First-principles data

| Crystal | Symmetry | Functional | Result | measured |
|---|---|---|---|---|
| 1T-LiTiS2 | P-3m1 | HSE06 | calculated min. direct gap 1.50 eV | - |
| LiCa3Al8 | P-4m2 | r2SCAN | E_f -0.3 eV per atom | - |
| Nb4C3 | Pm-3m | r2SCAN | E_f -0.5 eV per atom | - |
| PaRu2P2 | P-3m1 | r2SCAN | D_calc 9.61 g cm⁻³; energy relative to competing phases 92 meV/atom; cohesive energy per atom 6.08 eV per atom; Fermi-level density of states 0.89 per eV per atom | - |
| S2O5 | P-1 | r2SCAN+rVV10 | average volume per atom 14 Å3/atom | - |
| In(NO3)2F | P-1 | HSE06 | calculated Eg 4.5 eV | - |
| titanium(IV) oxide (TiO2) | Fd-3m | r2SCAN | D_calc 1.83 g cm⁻³; energy relative to competing phases 137 meV/atom; cohesive energy per atom 6.64 eV per atom | TiO2 (phase not stated): density = 4.26 g/cm³ (theoretical density), cohesive energy = 6.45 eV per atom (heats of formation) |
| NaLiMg2Cl6 | R3 | r2SCAN, an upper bound | E_nonpolar − E_polar 27.3 meV/atom; polarisation switching energy barrier Eb 27.3 meV/atom | - |